DFT results

GaN, F-In pair (F$_{\mathrm{N}}$–In$_{\mathrm{Ga}}$), charge +1, spin 1/2, about Cs symmetry, nucleus: Ga with 4 N at 1.93 to 1.99 Å, 5.23 Å from the atom with the most spin by HSE06 (remark: this charge is never the stable one; the isotropic part lacks core polarization) => isotropic hf interaction constant a of ⁶⁹Ga 24.0 MHz, ⁶⁹Ga anisotropic hyperfine parameter b (A∥ = a + 2b) 1.54 MHz
β-Ga$_2$O$_3$, Hf-Zn pair (Hf$_{\mathrm{Ga}}$–Zn$_{\mathrm{Ga}}$), charge +1, spin 1/2, on the Ga site with 4 O at a mean 1.84 Å and the Ga site with 6 O at a mean 2.00 Å, about C1 symmetry, nucleus: Ga with 4 O at 1.82 to 1.87 Å, 3.19 Å from the atom with the most spin by PBEsol on HSE06 geometries (remark: the isotropic part lacks core polarization) => isotropic hf interaction constant a of ⁶⁹Ga -29.1 MHz, ⁶⁹Ga anisotropic hyperfine parameter b (A∥ = a + 2b) 0.80 MHz